Simulation summary

Calculations on gaseous LaCp3(NHMe2) with PBE0-D3(BJ) yield a magnitude of the dipole moment of 4.09 D, an E_HOMO of -5.66 eV, a calculated HOMO-LUMO energy gap of 5.16 eV, a zero-point vibrational energy of 908.1 kJ mol⁻¹, a standard molar entropy S°_m(298 K) of 607 J/(mol K) and a harmonic wavenumber of the most intense infrared absorption of 775 cm⁻¹.
With ωB97M-V without VV10//ωB97X-D3(BJ), we obtain for gaseous Ir(MeCp) (name: (methylcyclopentadienyl)iridium) a magnitude of the dipole moment of 1.37 D.
Calculations on an isolated system of one neutral aluminum atom and one neutral molybdenum atom (for the lowest state found, signed by the polarity of the molybdenum end) with scalar-relativistic r2SCAN yield a dipole moment at R = 1.1 Å of 1.38 D, a dipole moment at R = 1.2 Å of 3.02 D, a dipole moment at R = 1.3 Å of 3.10 D, a dipole moment at R = 1.4 Å of 2.72 D, a dipole moment at R = 1.5 Å of 2.39 D and a dipole moment at R = 1.6 Å of 2.23 D.
With PBE0-D3(BJ), we obtain for gaseous [Cd(NH2)2]2 a magnitude of the dipole moment of 0.14 D, an E_HOMO of -6.20 eV, a calculated HOMO-LUMO energy gap of 5.01 eV, a zero-point vibrational energy of 266.8 kJ mol⁻¹, a standard molar entropy S°_m(298 K) of 446 J/(mol K) and a harmonic wavenumber of the most intense infrared absorption of 479 cm⁻¹.
Calculations on an isolated system of one neutral beryllium atom and one neutral xenon atom (for the lowest state found, signed by the polarity of the xenon end) with scalar-relativistic r2SCAN yield a dipole moment at R = 0.4 Å of 2.87 D, a dipole moment at R = 0.45 Å of 2.82 D, a dipole moment at R = 0.5 Å of 3.91 D, a dipole moment at R = 0.6 Å of 1.05 D, a dipole moment at R = 0.7 Å of -0.72 D and a dipole moment at R = 0.8 Å of 0.35 D.
With scalar-relativistic r2SCAN, we obtain for an isolated system of one neutral neon atom and one neutral palladium atom (for the lowest state found, signed by the polarity of the palladium end) a dipole moment at R = 1.8 Å of -0.58 D, a dipole moment at R = 2 Å of -0.50 D, a dipole moment at R = 2.2 Å of -0.43 D, a dipole moment at R = 2.4 Å of -0.34 D and a dipole moment at R = 2.6 Å of -0.26 D.
Calculations on an isolated system of one neutral aluminum atom and one neutral thallium atom (for the lowest state found, signed by the polarity of the thallium end) with scalar-relativistic r2SCAN yield a dipole moment at R = 0.6 Å of 2.23 D, a dipole moment at R = 0.7 Å of 2.55 D, a dipole moment at R = 0.8 Å of 1.43 D, a dipole moment at R = 0.9 Å of 1.08 D, a dipole moment at R = 1 Å of -0.51 D and a dipole moment at R = 1.1 Å of -0.11 D.
Calculations on gaseous TaCl4(acac) (acac: acetylacetonato) with PBE0-D3(BJ) yield a magnitude of the dipole moment of 7.01 D, an E_HOMO of -7.96 eV, a calculated HOMO-LUMO energy gap of 4.63 eV, a zero-point vibrational energy of 310.6 kJ mol⁻¹, a standard molar entropy S°_m(298 K) of 534 J/(mol K) and a harmonic wavenumber of the most intense infrared absorption of 1634 cm⁻¹.
With PBE0-D3(BJ), we obtain for gaseous Hf(iBu)(NMe2)3 a magnitude of the dipole moment of 1.50 D, an E_HOMO of -6.02 eV, a calculated HOMO-LUMO energy gap of 5.71 eV, a zero-point vibrational energy of 955.1 kJ mol⁻¹, a standard molar entropy S°_m(298 K) of 650 J/(mol K) and a harmonic wavenumber of the most intense infrared absorption of 2968 cm⁻¹.
Calculations on gaseous WH(OH)(CO)5 with ωB97X-D3(BJ) yield a permanent electric dipole moment (μ) of 0.73 D.
With scalar-relativistic r2SCAN, we obtain for an isolated system of one neutral chlorine atom and one neutral iridium atom (for the lowest state found, signed by the polarity of the iridium end) a dipole moment at R = 0.3 Å of -4.56 D, a dipole moment at R = 0.35 Å of -2.98 D, a dipole moment at R = 0.4 Å of -2.37 D, a dipole moment at R = 0.45 Å of -2.11 D, a dipole moment at R = 0.5 Å of -1.73 D and a dipole moment at R = 0.6 Å of -0.45 D.
Calculations on gaseous BiMe2(NCO) with PBE0-D3(BJ) yield a magnitude of the dipole moment of 4.57 D, an E_HOMO of -7.19 eV, a calculated HOMO-LUMO energy gap of 5.92 eV, a zero-point vibrational energy of 222.2 kJ mol⁻¹, a standard molar entropy S°_m(298 K) of 410 J/(mol K) and a harmonic wavenumber of the most intense infrared absorption of 2311 cm⁻¹.